Compound	Space group	System	Theory	Remark	Result
wurtzite GaN	-	Li<sub>Ga</sub>–B<sub>Ga</sub> center, charge -2, C1 symmetry, local vibrational mode: the 5th highest of 8 found about its light atoms, mainly a stretch of N-B, in a phonon gap	DFT (r2SCAN)	its lab check passed, but had no case like this; further local modes may be missing	isotope shift of the harmonic wavenumber (¹⁰B in place of ¹¹B at the defect's B) 7.9 cm-1; isotope shift of the harmonic wavenumber (¹⁵N in place of ¹⁴N at an N 1.72 Å from the defect's B) -4.0 cm-1
V_O in amorphous In-Ga-Mg-O (In:Ga:Mg = 1:1:1 at. ratio)	-	24 sampled electron trap sites, E<sub>F</sub> at the CBM	hybrid DFT (HSE06)	a learned potential made the glass; not checked against measurements	share of sites whose stable charge is 0 92 %; share of sites whose stable charge is +2 8 %
bixbyite-phase Y<sub>2</sub>O<sub>3</sub>(111) after hydroxylation, with 3.1 OH/nm² in bridging positions	-	surface Y atom (bonded to 5 O, and to Cl of the adsorbate; 1.2 Å below the adsorbate-free surface's top heavy atom) beside reacted HfCl4 (split into Cl3Hf (on O and Y) and Cl (on Y)), adsorbed at an areal density of 0.52/nm²	r2SCAN on r2SCAN+rVV10 geometries	other products may be lower	Bader charge of Y (ground state) 2.16 e; Bader charge of Y (with the core hole, counting its charge) 2.46 e
Au atom inserted into amorphous TaN	-	inserted into the largest voids, then relaxed, average over sites	PBEsol on r2SCAN geometries	the same calculation in r2SCAN missed its lab check; a learned potential made the glass; an estimate, as the glass settled further at some sites; a lower path may be missing; single hops understate the barrier to diffusion	solution energy at the easiest hop's saddle (against bulk Au) 3.79 eV
gas-phase reaction Mo(CO)5 + Si(OH)(OSiH3)3 → MoH(OSi(OSiH3)3)(CO)5	-	second reactant: a molecular model of a lone silanol; surface modeled: silica	PW6B95-D3(BJ)//ωB97X-D3(BJ)	not checked against measurements; the path may end in a higher isomer of the product	reaction enthalpy at 298 K -11.0 kJ/mol
vacant Si site near the interface of SiO<sub>2</sub> on 4H-SiC(11-20)	-	on the 4H-SiC side, 6.8 Å from interface 1, site with 4 C nearest neighbors	HISS	one site in one model; shallow levels aren't counted; the defect moves or rebonds away from this site	stable charge with the Fermi level at the VBM of 4H-SiC 2 e; stable charge with the Fermi level at the CBM of 4H-SiC -3 e
MgAl2O4 spinel	Fd-3m	W on Al's site, with the pure elements as reservoirs	hybrid DFT (HSE06)	a hybrid suits this metal reservoir poorly; not checked against measurements	formation energy with Fermi level in mid gap 5.41 eV; most stable charge with Fermi level in mid gap 1 e; formation energy with Fermi level at valence band top (charge +3) -3.02 eV; formation energy with Fermi level at valence band top (charge +2) -1.09 eV; formation energy with Fermi level at valence band top (charge +1) 1.82 eV; formation energy with Fermi level at valence band top (charge 0) 5.86 eV
binding of C<sub>2</sub>H<sub>4</sub>O<sub>3</sub> to aqueous [TaO(OH)<sub>4</sub>(H<sub>2</sub>O)]⁻, giving [Ta(C<sub>2</sub>H<sub>2</sub>O<sub>3</sub>)(OH)<sub>4</sub>]⁻ with release of 2 H<sub>2</sub>O	-	ligand, in any protonation state: glycolate	ωB97M-V/SMD//B3LYP-D4 with 12 explicit outer waters plus a DLPNO-CCSD(T) correction found without them	not checked against measurements, and ωB97M-V/SMD's mean absolute error on binding constants is 2.5 log units	log10 of the equilibrium constant at 25 °C 6.8